Computed values

1. AlF* + H* → Al* + HF* on Al/Rh-terminated RhAl(110): harmonic transition-state theory on optB88-vdW//rev-vdW-DF2 (remark: the same calculation in rev-vdW-DF2 missed its lab check on barriers; no saddle was found on the path) lg(k$_{f}$/s⁻¹) at 200 °C, site-normalised, unit coverages -13.1, lg(k$_{f}$/s⁻¹) at 300 °C, site-normalised, unit coverages -8.2, lg(k$_{f}$/s⁻¹) at 400 °C, site-normalised, unit coverages -4.7
2. the reactant complex of the gas-phase protolysis NiCp2 + HCOOH → Ni(HCOO)Cp + CpH, triplet: ωB97X-D3(BJ) S − S(separated reactants) at 298 K and 1 bar -133.1 J/(mol K), Hirshfeld fragment charge (first reactant) 0.02 e, sum of atomic spin populations over the first reactant 2.00
3. gallium zinc oxide (amorphous, 2 Ga per 1 Zn), O vacancy holding one H (charge 0; as H on metal; the missing O was bonded to 2 Ga and 1 Zn; nearest metals Ga at 1.6 Å, Ga at 1.8 Å, Zn at 2.1 Å, Ga at 3.2 Å and Ga at 3.3 Å): HSE06 (remark: not checked against measurements; a learned potential made the glass) energy above the average of the two neighbouring charge states (positive values indicate a form that is never stable) 1.12 eV
4. gas-phase reaction ZnMe(NEt2) → ZnMe(NHEt) + C2H4: r2SCAN-D4//PBE0-D3(BJ) (remark: not checked against measurements) ΔH‡_298K for a single step 256.1 kJ/mol
5. an isolated pair of neutral Ti and Co atoms, lowest electronic state found, head-on collision, by centre-of-mass energy: scalar-relativistic MP2 (remark: not checked against measurements; less sure, as one determinant describes the pair poorly; far from CCSD(T), as second order isn't enough) minimum internuclear distance at a collision energy of 1 eV 1.289 Å, minimum internuclear distance at a collision energy of 3 eV 1.263 Å, minimum internuclear distance at a collision energy of 10 eV 1.192 Å
6. amorphous In-Ga-Zn oxide (In:Ga:Zn = 4:2:3), Zn atom (bonded to 3 O; 3.78 Å from the defect) at an O vacancy (charge 0; the missing O was bonded to 2 In and 2 Zn; nearest metals In at 2.1 Å, Zn at 2.1 Å, Zn at 2.6 Å, In at 3.2 Å and In at 3.5 Å): r2SCAN (remark: not checked against measurements; a learned potential made the glass; it may ionize in a larger cell; includes a lasting rearrangement of the glass; with the core hole its sign may differ) initial-state Zn 1s core-level binding energy shift relative to the Zn average in the defect-free film 0.43 eV, defect-induced initial-state shift in the Zn 1s binding energy of the same atom -0.10 eV
7. free-standing (101) slab of tetragonal (P42/nmc) HfO$_{2}$ with 5 cation layers, Miller indices referred to a 3.6 × 3.6 × 5.2 Å cell, 3 NH$_{3}$ adsorbed per 45 Å² surface cell on each side: r2SCAN+rVV10 (remark: not checked against measurements; it may have no barrier to the lower form; only metastable) average bond length in cation layer 1 from the surface (averaged over both surfaces) 2.131 Å, average bond length in cation layer 2 from the surface (averaged over both surfaces) 2.120 Å, average bond length in cation layer 3 from the surface (averaged over both surfaces) 2.135 Å
8. α-Al$_{2}$O$_{3}$ in #167, Zn incorporated on the Al sublattice, charge 0, spin 1/2, about C1 symmetry, nucleus: O with 3 Al at 1.83 to 1.94 Å and 1 Zn at 2.12 Å, 2.6 Å from the atom with the most spin: PBEsol on HSE06 geometries (remark: not a gapped ground state in this method) ¹⁷O isotropic hyperfine coupling constant -2.87 MHz, A$_{dip}$(¹⁷O) (A∥ = A$_{iso}$ + 2A_dip) -9.44 MHz, ¹⁷O quadrupolar coupling constant C$_{Q}$ 1.54 MHz, Voronoi atomic spin population ρ 0.061 electrons
9. amorphous In-Ga-Zn oxide (In:Ga:Zn = 2:1:1), O atom (bonded to 3 In; 3.24 Å from the defect) at an O vacancy holding two H (charge 0; as two H on metals; the missing O was bonded to 2 In and 2 Zn; nearest metals Zn at 2.0 Å, In at 2.1 Å, In at 2.2 Å, Zn at 2.5 Å and Zn at 3.4 Å): r2SCAN (remark: such values missed their lab check; a learned potential made the glass) nuclear quadrupole coupling constant C_Q of ¹⁷O 4.93 MHz, η$_{Q}$ 0.52
10. D022 Al$_{3}$Hf in #139, r2SCAN-optimized geometry: r2SCAN areal ballistic conductance for transport normal to the (001) plane 0.471 ×10¹⁵ S/m², areal ballistic conductance for transport normal to the (100) plane 0.520 ×10¹⁵ S/m², areal ballistic conductance for transport normal to the (110) plane 0.465 ×10¹⁵ S/m², areal ballistic conductance for transport normal to the (101) plane 0.515 ×10¹⁵ S/m², areal ballistic conductance for transport normal to the (111) plane 0.473 ×10¹⁵ S/m²
11. gas-phase dissociation MoCpH(CO) → MoH(CO) + Cp: ωB97M-V//ωB97X-D3(BJ) (remark: not checked against measurements) dissociation energy at 0 K 3.96 eV
12. AbA-BcB-AbA-stacked 3-layer MoS$_{2}$, stacking listed bottom to top, anions in uppercase: rev-vdW-DF2 with spin-orbit coupling (remark: not checked against measurements) avg. ESP at layer 2 atoms minus avg. ESP at layer 1 atoms (bottom-up numbering) -51.3 mV, avg. ESP at layer 3 atoms minus avg. ESP at layer 2 atoms (bottom-up numbering) 51.3 mV
13. amorphous Ga$_{2}$O$_{3}$, Ga atom (bonded to 5 O; 3.47 Å from the defect) at an O vacancy holding one H (charge +1; as H on metal; the missing O was bonded to 4 Ga; nearest metals Ga at 1.8 Å, Ga at 2.1 Å, Ga at 2.2 Å, Ga at 2.3 Å and Ga at 3.4 Å): HSE06 on r2SCAN geometries (remark: such values missed their lab check; a learned potential made the glass) NQCC C_Q for Ga-71 10.1 MHz
14. free-standing defect-free H-phase WSe$_{2}$ monolayer with one Co adatom, at 6% biaxial tensile strain: RPBE on r2SCAN+rVV10 geometries (remark: the same calculation in r2SCAN+rVV10 missed its lab check) adsorption energy at the most stable site, relative to the isolated atom (positive = bound) 2.46 eV
15. wurtzite Al0.67Sc0.33N with C on 2.08% of the anion sites and O on 2.08% of the anion sites, stress-free, one quasi-random Al32Sc16CN46O cell, single domain: HSE06 (remark: the same calculation in r2SCAN+rVV10 missed its lab check) d33 22.2 pm/V, d31 -7.8 pm/V, d15 -2.2 pm/V, effective d33,f of a film clamped by its substrate, along c 12.22 pm/V
16. aqueous scission of the silicon–oxygen bond in SiF$_{3}$-OSiH$_{3}$ (a molecular model for SiO$_{2}$) by H$_{3}$PO$_{4}$ in the presence of H$_{3}$O⁺, 3 additional explicit water molecules, 1 M preassociated etchant, associative pathway: ωB97M-V/C-PCM//B3LYP-D4 (remark: this method missed its lab check; the change with temperature is unreliable; rough, as its top isn't a saddle) log10 of the Eyring rate constant per bond (s⁻¹) at 80 °C and 1 M preassociated etchant 1.6, log10 of the Eyring rate constant per bond (s⁻¹) at 160 °C and 1 M preassociated etchant 2.0
17. zinc-blende GaAs in F-43m, Ru on Ga's site: r2SCAN with HSE06 band edges ZPL energy for electron capture by the +1 charge state 0.70 eV
18. the gas-phase dissociation GeH3(OMe) → GeH2(OMe) + H: PBE0-D3(BJ)//ωB97X-D3(BJ) (remark: not checked against measurements) dissociation energy at 0 K 3.37 eV
19. hydroxylated (101) face of α-cristobalite (SiO$_{2}$) bearing 4.9 Q³ silanols per nm², etch step (*CH2)(*O)2SiF + HCl(g) → (*CH2)(*O)SiClF + *OH (HCl breaking the Si-O back bond; CH2 in place of one of the site's O neighbours), simulation cell of 1.63 nm²: transition-state theory on HSE06-D3(BJ)//r2SCAN+rVV10 with a ωB97M-V cluster correction (remark: r2SCAN+rVV10 missed its lab check on barriers) log10(r/s⁻¹) for barrier crossing per vacant site from the gas at 1 Torr and 25 °C -19.5, log10(r/s⁻¹) for barrier crossing per vacant site from the gas at 1 Torr and 250 °C -10.2, log10(r/s⁻¹) for barrier crossing per vacant site from the gas at 1 Torr and 600 °C -5.1, decadic logarithm of the barrier-crossing rate constant in s⁻¹ from the adsorbed state at 25 °C -15.1, decadic logarithm of the barrier-crossing rate constant in s⁻¹ from the adsorbed state at 250 °C -3.4, decadic logarithm of the barrier-crossing rate constant in s⁻¹ from the adsorbed state at 600 °C 2.8
20. Mo(110) surface with a 1/2 ML (2×1) oxygen overlayer in threefold sites, C atom (bonded to 2 H, N and C) of intact adsorbed BuNH2, coverage 0.89 × 10¹⁴ cm⁻²: r2SCAN ΔSCF on r2SCAN+rVV10 geometries (remark: its lab check passed, but had no case like this) binding energy E$_{b}$ of the carbon 1s level with respect to the Fermi energy after calibration to one experimental line 285.89 eV
21. c-[C(C(C)(CH))CHCHC(CH$_{2}$)CHCH] adsorbed on Ru(0001): r2SCAN+rVV10//rev-vdW-DF2 (remark: the same calculation in rev-vdW-DF2 missed its lab check) ΔE$_{f}$ [CH$_{4}$(g)/H$_{2}$(g) reference] 9.55 eV
22. GaN(0001) (0.75 ML OH and 0.25 ML H$_{2}$O filling the Ga top sites) + 7.6 HCl adsorbed per nm², surface area of 1.05 nm² per cell: r2SCAN+rVV10 (remark: a rebuilt layer, which a real surface needn't reach; from a provisional projection; the polar slab has an unscreened field; the starting surface has a lower form) pre-modification mean ICOHP of the back bonds to Ga that survive, at surface N that becomes bonded to 1 added H -5.78 eV, back-bond strength as mean ICOHP after modification, intact N–Ga bonds of surface N bonded to 1 added H -5.50 eV
23. gaseous CHF2I⁺, doublet, cation of: difluoroiodomethane: ωB97X-D3(BJ) C–H distance 1.091 Å, distance between the central C atom and a coordinating F atom 1.295 Å, C–I distance 2.353 Å, F–C–F angle 113 deg, θ(F–C–H) 115 deg, θ(F–C–I) 104 deg
24. amorphous mixed oxide of indium, gallium and zinc in the atomic proportions 2:3:1, Ga atom (with a share of the trapped electrons; neighbours O at 1.86, 1.92 and 1.94 Å; nearest metal In at 2.70 Å; 3.41 Å from the defect) at interstitial H (charge -1; as a hydroxyl; nearest metals Zn at 2.5 Å, Ga at 2.6 Å, In at 2.8 Å, In at 2.9 Å and In at 3.0 Å): LAK ΔSCF on r2SCAN geometries (remark: not checked against measurements; a learned potential made the glass; metals trap two of the electrons, and in HSE06 such forms are almost never as stable as charge +1; includes a lasting rearrangement of the glass; without the cell's charged background, about 0.2 eV higher per unit of positive charge) Ga 2p binding energy relative to the average for gallium in the defect-free film -0.76 eV
25. rhombohedral Sb$_{2}$Te$_{3}$, S incorporated on the Te sublattice, at the 6c position, 3 × Sb at ⟨d⟩ = 3.00 Å: r2SCAN+rVV10 S–Sb nearest-neighbour bond length for charge 0 2.67 Å, magnitude of the S displacement from its lattice site for defect charge 0 0.47 Å
26. HfCl$_{4}$ on TiN(111) capped by 1 ML O in the N lattice sites of the next layer, molecular adsorbate, areal density 1.08 nm⁻²: r2SCAN+rVV10 (remark: an idealized termination; at best metastable, as a reacted form is lower in r2SCAN+rVV10) surface distortion energy 0.01 eV, molecular deformation energy on adsorption 0.01 eV, interaction energy of the strained adsorbate and surface in the distortion/interaction analysis -0.51 eV, ΔE$_{c}$,nl on adsorption (nonlocal dispersion term) -0.38 eV, zero-point vibrational energy difference upon adsorption 0.01 eV, highest-frequency harmonic mode of the adsorbate 399 cm^-1
27. reaction ZrCl$_{4}$(g) + SiH$_{3}$N(CH$_{3}$)$_{2}$(g) → Zr(N(CH$_{3}$)$_{2}$)Cl$_{3}$(g) + SiH$_{3}$Cl(g) (ligand exchange): transition-state theory with Eckart tunneling on r2SCAN-D4//ωB97X-D3(BJ) (remark: not checked against measurements) log10 of the high-pressure-limit rate constant (cm³ molecule⁻¹ s⁻¹) at 100 °C -19.4, log10 of the high-pressure-limit rate constant (cm³ molecule⁻¹ s⁻¹) at 200 °C -18.6, log10 of the high-pressure-limit rate constant (cm³ molecule⁻¹ s⁻¹) at 300 °C -18.0, log10 of the high-pressure-limit rate constant (cm³ molecule⁻¹ s⁻¹) at 400 °C -17.5
28. amorphous mixed oxide of indium, gallium and zinc in the atomic proportions 1:1:2, Zn atom (neighbours O at 1.92, 2.00 and 2.06 Å; H at 1.65 Å; nearest metal Zn at 2.81 Å; 1.65 Å from the defect) at an O vacancy holding one H (charge +1; as H on metal; the missing O was bonded to 1 In and 2 Zn; nearest metals Zn at 1.8 Å, In at 2.0 Å, Zn at 2.8 Å, Zn at 2.9 Å and Zn at 3.0 Å): HSE06 on r2SCAN geometries (remark: such values missed their lab check; a learned potential made the glass) electric quadrupole interaction constant C_Q(⁶⁷Zn) -22.2 MHz, η$_{Q}$ 0.26
29. bare TiSi$_{2}$ (C54) (001), reaction Hf(OtBu)4 → Hf(OtBu)3* + OtBu* (Hf(OtBu)4 = tetrakis(tert-butoxo)hafnium), cell footprint 1.57 nm², gas pressure set to 10 Pa: transition-state theory on r2SCAN+rVV10 (remark: this method missed its lab check on sticking probabilities; the product can fall back, so it assumes a further step that takes 1 s; the saddle may be that of another motion; the slab has a lower form) log10 of the net turnover frequency in s⁻¹ at 150 °C, neglecting competing reactions 1.1, log10 of the net turnover frequency in s⁻¹ at 250 °C, neglecting competing reactions 1.3, log10 of the net turnover frequency in s⁻¹ at 350 °C, neglecting competing reactions 1.4, log10 of the net turnover frequency in s⁻¹ at 450 °C, neglecting competing reactions 1.5
30. an O vacancy near the interface of amorphous HfO2 on amorphous InGa3Zn2O8, 0.7 Å into the amorphous InGa3Zn2O8 from interface 2, total charge +1, reaction: H in the O vacancy → the vacancy + H on a nearby anion: r2SCAN (remark: one path at one site in one model; may include a change elsewhere in the stack; not checked against measurements) forward activation energy 1.08 eV
31. amorphous InGaZnO$_{4}$ quenched at 3 K/ps, O atom (bonded to 2 Ga and 1 Zn; 3.72 Å from the defect) at an O vacancy holding two H (charge +2; as one H on metal and a hydroxyl; the missing O was bonded to 2 In, 1 Ga and 1 Zn; nearest metals Ga at 1.9 Å, Zn at 2.1 Å, In at 2.3 Å, In at 2.5 Å and Zn at 3.3 Å): HSE06 on r2SCAN geometries (remark: such values missed their lab check; a learned potential made the glass; the sign means little, as η is near 1) nuclear quadrupole coupling constant C_Q of ¹⁷O 3.34 MHz
32. CH$_{3}$C(O)CC(CH)O* dissociation to CH$_{2}$C(O)CC(CH)O* + H* at the (211) surface of iridium: rev-vdW-DF2 d$_{TS}$(C-H), breaking bond 1.37 Å, modulus of the imaginary harmonic frequency of the transition structure on a rigid slab 556 cm^-1, Bader charge on the adsorbate in the transition state (net) -0.88 e, zero-point energy correction to the forward activation energy -0.13 eV